DFT results

Crystal & Space group & System & Method & E$_{surf}$ [J/m2] \\
\hline
PtNi$_{2}$Cu$_{3}$ & R$\bar{3}$m & (0001) slab, d$_{slab}$ = 18.8 Å & MACE-MPA-0 (machine-learned potential) & 1.19 \\